crystal, case, functional, remark, initial-state contribution to the O 1s binding energy shift from the average over O atoms in the defect-free film [eV], initial-state O 1s core-level shift (CLS) from the same atom's binding energy in the pristine structure [eV]
a-InGaZnO4 at a low density of 5.24 g/cm³, "O atom (bonded to 1 In, 1 Ga and 1 Zn; to 2 In, 1 Ga and 1 Zn without the defect; 2.59 Å from the defect) at an O vacancy holding one H (charge +1; as H on metal; the missing O was bonded to 2 Ga and 1 Zn; nearest metals Ga at 1.7 Å, Zn at 1.8 Å, Ga at 2.8 Å, Zn at 3.4 Å and Ga at 3.7 Å)", r2SCAN meta-GGA, "not checked against measurements; a learned potential made the glass; the structure isn't a minimum in HSE06; includes a lasting rearrangement of the glass; without the cell's charged background, about 0.2 eV higher per unit of positive charge; with the core hole its sign may differ", -0.15, 0.07